Calculated properties

| compound | symmetry | system | method | solution energy of Hg [eV] | Hg dissolution enthalpy under solute-saturated conditions [eV] | relaxation volume of the Hg solute [Å3] |
|---|---|---|---|---|---|---|
| Mn-Co compound MnCo₈ | I4/mmm | dilute solid solution of mercury | r²SCAN | 1.39 | 1.39 | 6.1 |